Simulation summary

Ba3AlO5 (space group I4/mcm) / DFT-HSE06 / calculated band gap: 0.00 eV
AgPdGa (space group P-6m2) / DFT-r2SCAN / density of states within about 0.2 eV of the Fermi level: 0.317 states/eV per atom / mean Fermi velocity: 9.707 10⁵ m/s / Drude plasma energy (mean over directions): 7.630 eV / Drude plasma energy (in the basal plane): 8.260 eV / Drude plasma energy (along c): 6.183 eV / resistivity times mean free path, ρλ (mean over directions): 9.334 10⁻¹⁶ Ω m²
Ti6InSn (space group P-6m2) / MACE-MPA-0 (machine-learned potential) / lowest optical phonon at the zone centre (negative if imaginary): 79.19 cm⁻¹
CaS2 (calcium disulfide) (space group C2/c) / SOGGA11-X / calculated band gap: 4.35 eV
SiGe2P3 (space group P-1) / DFT (LDA) / energy of formation: -0.04 eV per atom
half-Heusler ErPdBi / DFT-HSE06 (remark: without LO-TO splitting) / top optical phonon: 140 cm⁻¹
LuAlO3 (LuAP) (space group P21/m) / DFT (LDA) (remark: without LO-TO splitting) / top optical phonon: 798 cm⁻¹
In5As3SO2 (space group Pmm2), +1.6% uniaxial strain parallel to [100] / DFT-r2SCAN / lattice constant a: 4.030 Å / lattice constant b: 12.55 Å / lattice constant c: 5.745 Å / density: 4.930 g/cm³ / mean distance to the nearest neighbour: 2.325 Å / shortest distance from As to its first shell of neighbours: 2.580 Å